Simulation summary

Task: estimate the r2SCAN meta-GGA result for HfCe3Li3S8 (R-3m).
Answer: formation enthalpy -2.01 eV/atom

Q: What does r2SCAN+rVV10 give for PdAg2LiBr6 (P1)?
A: The formation enthalpy is -0.61 eV/atom.